RhNiFeV (space group Pmmm); r²SCAN; interband imaginary permittivity ε″ at 3 eV: 23; interband imaginary permittivity ε″ at 5 eV: 6.9
LiSO3Br (space group C2/m); r2SCAN+rVV10; distance between the nearest sulfur and oxygen atoms: 1.44 Å; distance between the nearest lithium and oxygen atoms: 1.90 Å; distance between the nearest sulfur and bromine atoms: 2.22 Å
IrZrBiO6 (space group P-31c); r²SCAN; C11: 241 GPa; C12: 120 GPa; C13: 108 GPa; C33: 147 GPa; C44: 67.8 GPa; C15: 12.3 GPa
La3Ga4Cl (space group I4/mcm); r²SCAN; Fermi-level DOS projected onto La 5d orbitals (per eV per La atom): 0.45; Fermi-level DOS projected onto La 4f orbitals (per eV per La atom): 0.085; Fermi-level DOS projected onto Ga 4s orbitals (per eV per Ga atom): 0.010; Fermi-level DOS projected onto Ga 4p orbitals (per eV per Ga atom): 0.16; Fermi-level DOS projected onto Cl 3p orbitals (per eV per Cl atom): 0.025
NpTm3Cs3S8 (space group R-3m); r2SCAN+rVV10; heat of formation: -2.1 eV/atom
Sn2Ag2Ca2Sr (space group R-3m); r²SCAN; solar energy absorption of an opaque layer: 54 %; visible light transmittance of a 10 nm film: 17 %; hyperbolic bandwidth: 0.00 eV; average interband ε₂ between 800 and 2500 nm: 4.6
K3PaSe4 (space group Cmmm); r2SCAN+rVV10; heat of formation: -1.6 eV/atom
Pd3K2As (space group R-3m); r²SCAN; average Bader volume of K: 16.6 Å³; average Bader volume of Pd: 21.1 Å³; average Bader volume of As: 21.5 Å³